First-principles data

formula & space group & case & method & d_eff (532 nm, best phase-matching direction) [pm/V] & d_eff²/n³ for phase-matched SHG at 532 nm [pm²/V²] & powder d_eff (λ = 532 nm) [pm/V] & largest second-harmonic d coefficient for all-parallel polarisations at a fundamental wavelength of 532 nm [pm/V] \\
\hline
monoclinic Zn2B2O5 & Cm, No. 8 & wavelength: 532 & at 532 nm, r²SCAN carried to HSE06's gap by Miller's rule & 0.87 & 0.15 & 1.34 & 3.06 \\
LiNO3·H2O & Imm2 & wavelength: 532 & at 532 nm, r²SCAN carried to HSE06's gap by Miller's rule & 1.35 & 0.526 & 1.54 & 2.52 \\
triclinic LiHg(BF4)F2 & P1, No. 1 & wavelength: 532 & at 532 nm, r²SCAN carried to HSE06's gap by Miller's rule & 0.28 & 0.03 & 0.26 & 0.39 \\